DFT results

When a vacancy of O next to a vacancy of O in HfZrO4 [Pc] (polar orthorhombic phase, Hf and Zr in alternate (001) planes, charge +1, spin 1/2, on the O site with 1 Hf and 2 Zr at a mean 2.11 Å and the O site with 2 Hf and 2 Zr at a mean 2.19 Å, about C1 symmetry, nucleus: O with 2 Zr at 2.11 to 2.24 Å and 2 Hf at 2.20 to 2.24 Å, 4.54 Å from the atom with the most spin) is calculated with HSE06, the Np↑ − Np↓ in the atom's PAW sphere is 0.015 electrons. We ran HSE06 on a defect pair of Cl substituting for O and an O vacancy in alpha-Al2O3 [R-3c, #167] (charge 0, spin 1/2, about C1 symmetry, nucleus: O with 4 Al at 1.82 to 2.04 Å, 3.31 Å from the atom with the most spin) and found that its Np↑ − Np↓ in the atom's PAW sphere is 0.022 electrons. We ran HSE06 on Ta substituting for Si in β-Si3N4 (charge 0, spin 1/2, about Cs symmetry, nucleus: N with 3 Si at 1.74 to 1.76 Å, 3.16 Å from the atom with the most spin) and found that its Np↑ − Np↓ in the atom's PAW sphere is 0.008 electrons. When Ni on Ga's site in β-Ga2O3 [C2/m] (charge 0, spin 1/2, on the Ga site with 6 O at a mean 2.00 Å, about C1 symmetry, nucleus: O with 3 Ga at 1.88 to 2.12 Å and 1 Ni at 1.97 Å, 1.97 Å from the atom with the most spin) is calculated with HSE06, the Np↑ − Np↓ in the atom's PAW sphere is -0.006 electrons.